When WZ AlAs(11-20) surface (6.1 Å slab) is calculated with DFT (PBEsol), the ionization energy is 5.48 eV. Measurements on AlAs (F-43m) find an ionisation energy of 6 eV.

We ran DFT (r2SCAN) on Si2GeO6 (space group C2) and found that its energy of mixing from SiO2 and GeO2 in the P3221 structure is 9.273 meV/atom.

We ran DFT (PBEsol) on the (001) surface of rock-salt PbTe (space group Fm-3m) (9.6 Å film) and found that its ionization energy is 4.54 eV. When PbTe (Fm-3m) is measured, the ionisation energy is 5 eV (photoemission threshold).

When the (101) surface of Zr2Rh (space group I4/mcm) (4.2 Å film) is calculated with DFT (PBEsol), the surface energy is 1.88 J/m².

We ran DFT (PBEsol) on the (11-20) surface of MgNiO2 (space group R-3m) (4.5 Å film) (remark: doubtful: the gap is so narrow that the bands may be crossed or inverted) and found that its calculated band gap is 0.07 eV.

We ran DFT (PBEsol) on PtIr4(110) surface (space group I4/m, No. 87) (8.6 Å slab) and found that its density of states within about 0.2 eV of the Fermi level is 1.177 states/eV per atom.

When a sheet of WMoS2Se2 (space group Pm) (2 layers) is calculated with DFT (LDA), the hole mass (harmonic mean over directions) is 1.206 m_e.

We ran DFT (PBE) on Bi_Nb in anti-NiAs-type NbN (substitution level 1/18) and found that its lattice constant a is 3.010 Å, its lattice constant c is 5.615 Å, its mean distance from the doped site to its 6 nearest neighbours is 2.426 Å and its change in volume per atom is 2.660 %.

We ran SevenNet-l3i5 (machine-learned potential) on ZnHgSe2 (space group R3m, No. 160) and found that its volume is 27.1 Å³ per atom.

We ran DFT (r2SCAN) on Re_Ta in TaAgS3 (space group Cmcm, No. 63) (substitution level 1/6) (remark: doubtful: it includes the strain energy of another functional's geometry) and found that its substitution energy is 3.60 eV.

We ran rVV10 on CuSnO2 (space group Cm, No. 8) and found that its mean spacing of the layers is 9.693 Å.

When an atomically thin sheet of Ga2TeSe is calculated with DFT (LDA) (remark: doubtful), the electron affinity is 3.93 eV.